[r2SCAN+rVV10 with HSE06 band edges] P63/mmc Lu(0001) on P-3m1 CaZn2As2(0001) (remark: this method failed a lab check: a barrier's change between two metals on one substrate): n-type Schottky barrier height = 0.86 eV, p-type Schottky barrier height = 0.36 eV
[r2SCAN+rVV10 with HSE06 band edges] trigonal ZrTe2(0001)/cubic Li2S(111) stack (remark: this method failed a lab check: a barrier's change between two metals on one substrate): n-type Schottky barrier height = 3.68 eV, p-type Schottky barrier height = 0.64 eV